Calculations on NbNiSi (P-62m) with MACE-MPA-0 (machine-learned potential) yield a V/N of 14 Å^3/atom.
With PET-OMat-S (machine-learned potential), we obtain for MnCrNb2 (Fm-3m) (-2% axial strain in the [001] direction) a V/N of 15 Å^3/atom.
Calculations on HgCu2O4 (I41/amd) with r2SCAN+D4 yield a V/N of 12 Å^3/atom.
Calculations on Al4NP2As (Pm) with MACE-MPA-0 (machine-learned potential) yield a V/N of 18 Å^3/atom.